DFT results

[PET-OMAD-S (machine-learned potential)] Si3Sb4 [#176]: lowest optical phonon at the zone centre (negative if imaginary) = -32.44 cm⁻¹
[optB88-vdW] HgPNI2 [Amm2], at 4 GPa: hole mass (harmonic mean over directions) = 0.723 m_e
[PBE] ilmenite-type ZnGeO3 [#148]: theoretical band gap = 2.10 eV
[PBEsol] TiCu [P-6m2], -2.4% biaxial strain in the (0001) plane: theoretical band gap = 0.00 eV
[LDA] ordered Hf0.5Zr0.5N [#187], -0.8% (0001) biaxial strain: strain normal to the (0001) plane = 0.420 %
[PBE+D3(BJ)] ReTaW2S8 [#187], uniaxially strained by -2% along [11-20]: volume = 17.5 Å³/atom
[r2SCAN] ordered Sc0.5In0.5N [#123], uniaxially strained by +1% along [001]: energy relative to the unstrained cell = 0.809 meV/atom, uniaxial stress, positive in tension = 2.321 GPa
[LDA] VS [Fm-3m] (remark: not the ground state): magnetic moment = 0.68 μB/atom
[PBE+D3(BJ)] AgNO3 [#167]: theoretical band gap = 1.70 eV
[PET-MAD-S 1.6 (machine-learned potential)] AlSb: bulk modulus = 51 GPa [experimental value: bulk modulus 56 GPa]
[PBEsol] Ni2CoRuSi8 [#99], -3% (100) biaxial strain: lattice constant c = 10.70 Å, density = 5.408 g/cm³, mean distance to the nearest neighbour = 2.286 Å, shortest distance from Co to its first shell of neighbours = 2.229 Å, longest distance from Co to its first shell of neighbours = 2.334 Å, strain normal to the (100) plane = 2.983 %
[r2SCAN] Ag3V4LaO12 [#12]: largest spin moment on one atom = 0.780 μB
[PET-OMat-S (machine-learned potential)] Zr2NbO6 [#139], +2.4% (110) biaxial strain: volume = 11.5 Å³/atom
[PBE] Ge2SnTiO6 [P4/mmm] (remark: doubtful): hole mass (harmonic mean over directions) = 1.455 m_e
[PBEsol] SiPd [#119]: density of states within about 0.2 eV of the Fermi level = 0.540 states/eV per atom
[rev-vdW-DF2] PbSiCSn [#156]: lattice constant a = 3.252 Å, lattice constant c = 26.85 Å, density = 7.417 g/cm³, mean distance to the nearest neighbour = 2.350 Å
[LDA] ordered AlSe0.75S0.25 [#156], +3% biaxial strain parallel to (0001), zero out-of-plane strain: electron effective mass = 0.65 m_e
[HSE06@PBE] SnCdO2 [P4mm], on the lattice of SnZnO2: theoretical band gap = 1.10 eV
[PET-OMat-S (machine-learned potential)] InAuPdCo [#216], at 4 GPa: volume = 16.0 Å³/atom
[PBE] Ga2ZnS4, two-dimensional structure: theoretical band gap = 1.02 eV
[r2SCAN] YAu2Cd [Fm-3m], on the lattice of YAu2In: lowest optical phonon at the zone centre (negative if imaginary) = 62.20 cm⁻¹
[PBEsol] ordered In0.5Ga1.5O3 [#8]: lattice constant a = 11.46 Å, lattice constant b = 3.175 Å, lattice constant c = 6.750 Å, density = 5.986 g/cm³, mean distance to the nearest neighbour = 1.881 Å, β of the conventional cell = 108.5 °
[LDA] 1T-HfSe2, uniaxially strained by +1.6% along [11-20]: lowest optical phonon at the zone centre (negative if imaginary) = 96.53 cm⁻¹
[PBEsol] SnHf2GeO8 [#35]: volume = 11.6 Å³/atom
[MACE-MPA-0 (machine-learned potential)] BaSrHfRuO6 [F-43m] (remark: without LO-TO splitting): highest zone-center phonon = 755 cm-1
[Stillinger-Weber (force field)] HgCdSeTe [#156]: elastic constant C44 = 17.77 GPa, Poisson's ratio (Hill average) = 0.317, longitudinal speed of sound in a polycrystal = 3.226 km/s, transverse speed of sound in a polycrystal = 1.671 km/s, elastic Debye temperature = 177.5 K
[r2SCAN+rVV10] PtWS2Se2 [#12], at 3 GPa: density of states within about 0.2 eV of the Fermi level = 0.425 states/eV per atom
[PBE] Sn2Ag3Au3 [#38], -3.6% (001) biaxial strain (remark: doubtful): energy relative to the unstrained cell = 12.40 meV/atom
[PBEsol] ZrSc2PbO6 [#155]: theoretical smallest direct gap = 2.334 eV
[MACE-MPA-0 (machine-learned potential)] CoCaOS [#47] (remark: doubtful: it relaxed to a cell whose proportions differ from the given one's by over 8%): volume = 17.1 Å³/atom
[HSE06@PBE] GeSiO4 [C2]: theoretical band gap = 5.87 eV
[PBEsol] dolomite CaMgC2O6 [R-3], -3.6% biaxial strain in the (0001) plane: energy relative to the unstrained cell = 19.29 meV/atom, mean in-plane stress, positive in tension = -7.958 GPa